DFT results

Calculations on Al on Si's site next to N on O's site in Si2N2O (Cmc21) (in its lowest form at each charge) with hybrid DFT (HSE06) (remark: the pair may not be bound; not checked against measurements) yield a ΔE_f (q = -2, E_F = E_VBM) at a hydrostatic volume change ΔV/V_0 = -1.5% of 156 meV, a ΔE_f (q = -2, E_F = E_VBM) at a hydrostatic volume change ΔV/V_0 = +1.5% of -149 meV, a strain-induced shift in formation energy under -2% in-plane biaxial strain on (001), q = -2, E_F = E_VBM of 449 meV, a strain-induced shift in formation energy under +2% in-plane biaxial strain on (001), q = -2, E_F = E_VBM of -414 meV, a change in defect formation energy at -1% strain under uniaxial stress along [100], charge state -2, Fermi level at the VBM of 140 meV and a change in defect formation energy at +1% strain under uniaxial stress along [100], charge state -2, Fermi level at the VBM of -149 meV.
With hybrid DFT (HSE06), we obtain for a substitutional iron impurity (Fe_{C}) in cubic diamond (carbon) (energetically preferred configuration in each charge state) a formation energy relative to the unstrained crystal at -1.5% hydrostatic volume strain, defect charge 0 of 346 meV, a formation energy relative to the unstrained crystal at +1.5% hydrostatic volume strain, defect charge 0 of -337 meV, an E_f(ε) − E_f(0) for charge state q = 0, biaxial strain ε = -2% in the (001) plane, most favorable orientation of 806 meV, an E_f(ε) − E_f(0) for charge state q = 0, biaxial strain ε = +2% in the (001) plane, most favorable orientation of -793 meV, a ΔE_form (-1% strain, uniaxial stress ∥ [110], q = 0, most stable orientation) of 198 meV and a ΔE_form (+1% strain, uniaxial stress ∥ [110], q = 0, most stable orientation) of -199 meV.
Calculations on the zirconium–scandium complex (Zr_{Al}–Sc_{Al}) in wurtzite aluminum nitride (P6₃mc) (energetically preferred configuration in each charge state) with hybrid DFT (HSE06) (remark: not checked against measurements) yield a ΔE_f (q = -1, E_F = E_VBM) at a hydrostatic volume change ΔV/V_0 = -1.5% of 347 meV, a ΔE_f (q = -1, E_F = E_VBM) at a hydrostatic volume change ΔV/V_0 = +1.5% of -339 meV, a strain-induced shift in formation energy under -2% in-plane biaxial strain on (001), q = -1, E_F = E_VBM of 1197 meV, a strain-induced shift in formation energy under +2% in-plane biaxial strain on (001), q = -1, E_F = E_VBM of -1188 meV, a formation energy at -1% strain under [100] uniaxial stress relative to the unstrained crystal, charge state -1, energetically most favourable orientation, Fermi level at the valence band maximum of 211 meV and a formation energy at +1% strain under [100] uniaxial stress relative to the unstrained crystal, charge state -1, energetically most favourable orientation, Fermi level at the valence band maximum of -222 meV.
With hybrid DFT (HSE06), we obtain for the oxygen–tantalum complex (Oᵢ–Ta_{Hf}) in ordered Hf₀.₅Zr₀.₅O₂ (Pc) (atomically ordered alloy, global-minimum geometry for each charge state q) (remark: the supercell may bias an open shell's anisotropy; not checked against measurements) a ΔE_f (q = -2, E_F = E_VBM) at a hydrostatic volume change ΔV/V_0 = -1.5% of 111 meV, a ΔE_f (q = -2, E_F = E_VBM) at a hydrostatic volume change ΔV/V_0 = +1.5% of -117 meV, a strain-induced shift in formation energy under -2% in-plane biaxial strain on (001), q = -2, E_F = E_VBM of -136 meV, a strain-induced shift in formation energy under +2% in-plane biaxial strain on (001), q = -2, E_F = E_VBM of -25 meV, a change in defect formation energy at -1% strain under uniaxial stress along [100], charge state -2, Fermi level at the VBM of -36 meV and a change in defect formation energy at +1% strain under uniaxial stress along [100], charge state -2, Fermi level at the VBM of 12 meV.
Calculations on the germanium–calcium complex (Ge_{Ga}–Ca_{Ga}) in β-gallium oxide (energetically preferred configuration in each charge state) with hybrid DFT (HSE06) (remark: not checked against measurements) yield a formation energy relative to the unstrained crystal at -1.5% hydrostatic volume strain, defect charge 0 of 193 meV, a formation energy relative to the unstrained crystal at +1.5% hydrostatic volume strain, defect charge 0 of -193 meV, a formation enthalpy change of the defect in charge state 0 with -2% equibiaxial strain in the (001) plane of 405 meV, a formation enthalpy change of the defect in charge state 0 with +2% equibiaxial strain in the (001) plane of -436 meV, a formation energy change ΔE_form of the defect in charge state 0 (uniaxial stress ∥ [100], -1% strain) of 49 meV and a formation energy change ΔE_form of the defect in charge state 0 (uniaxial stress ∥ [100], +1% strain) of -50 meV.
Calculations on Au on Si's site next to interstitial Mn in diamond cubic Si (Fd-3m) (in its lowest form at each charge) with hybrid DFT (HSE06) yield a ΔE_f (q = -1, E_F = E_VBM) at a hydrostatic volume change ΔV/V_0 = -1.5% of 120 meV, a ΔE_f (q = -1, E_F = E_VBM) at a hydrostatic volume change ΔV/V_0 = +1.5% of -118 meV, a formation energy shift for q = -1 at E_F = E_V under -2% in-plane biaxial strain on (001), energetically preferred orientation of 88 meV, a formation energy shift for q = -1 at E_F = E_V under +2% in-plane biaxial strain on (001), energetically preferred orientation of -381 meV, a formation energy at -1% strain under [110] uniaxial stress relative to the unstrained crystal, charge state -1, energetically most favourable orientation, Fermi level at the valence band maximum of -36 meV and a formation energy at +1% strain under [110] uniaxial stress relative to the unstrained crystal, charge state -1, energetically most favourable orientation, Fermi level at the valence band maximum of -94 meV.
With hybrid DFT (HSE06), we obtain for the hydrogen–lanthanum complex (Hᵢ–La_{Zr}) in zircon-type ZrSiO₄ (energetically preferred configuration in each charge state) (remark: the pair may not be bound; not checked against measurements) a ΔE_f (q = -2, E_F = E_VBM) at a hydrostatic volume change ΔV/V_0 = -1.5% of 435 meV, a ΔE_f (q = -2, E_F = E_VBM) at a hydrostatic volume change ΔV/V_0 = +1.5% of -432 meV, a strain-induced shift in formation energy under -2% in-plane biaxial strain on (001), q = -2, E_F = E_VBM of 705 meV, a strain-induced shift in formation energy under +2% in-plane biaxial strain on (001), q = -2, E_F = E_VBM of -668 meV, a formation energy at -1% strain under [100] uniaxial stress relative to the unstrained crystal, charge state -2, energetically most favourable orientation, Fermi level at the valence band maximum of 148 meV and a formation energy at +1% strain under [100] uniaxial stress relative to the unstrained crystal, charge state -2, energetically most favourable orientation, Fermi level at the valence band maximum of -176 meV.
Calculations on the magnesium–carbon complex (Mg_{Al}–C_{O}) in alpha-alumina (R3̄c) (energetically preferred configuration in each charge state) with hybrid DFT (HSE06) (remark: not checked against measurements) yield a ΔE_f (q = +1, E_F = E_VBM) at a hydrostatic volume change ΔV/V_0 = -1.5% of 202 meV, a ΔE_f (q = +1, E_F = E_VBM) at a hydrostatic volume change ΔV/V_0 = +1.5% of -205 meV, a strain-induced shift in formation energy under -2% in-plane biaxial strain on (001), q = +1, E_F = E_VBM of 645 meV, a strain-induced shift in formation energy under +2% in-plane biaxial strain on (001), q = +1, E_F = E_VBM of -458 meV, a formation energy at -1% strain under [100] uniaxial stress relative to the unstrained crystal, charge state +1, energetically most favourable orientation, Fermi level at the valence band maximum of 63 meV and a formation energy at +1% strain under [100] uniaxial stress relative to the unstrained crystal, charge state +1, energetically most favourable orientation, Fermi level at the valence band maximum of -180 meV.